Simulation summary

CuTa3O8 (C2/c) by r2SCAN meta-GGA -> net spin moment 0.00 μB per atom